Calculated properties

1. interstitial H in amorphous InGaZnO4 of low density (4.75 g/cm³), 168-atom sample no. 4, Fermi level at the conduction band minimum, against ½H2: DD-PBE0 (remark: a learned potential made the glass; not checked against measurements) minimum formation energy among the sites for charge +1 -0.41 eV, formation energy at the energetically preferred site for net charge -1, taking only the hydride form for the -1 state -0.76 eV, energy of formation at the most favourable site as a hydroxyl group with two neighbouring trapped electrons (charge -1) -1.11 eV
2. interstitial H in amorphous In-Zn oxide (In:Zn = 1:2), 156-atom sample no. 6, Fermi level at the conduction band minimum, against ½H2: r²SCAN (remark: a learned potential made the glass; not checked against measurements) minimum formation energy among the sites for charge +1 -1.32 eV, formation energy at the energetically preferred site for net charge -1, taking only the hydride form for the -1 state 0.87 eV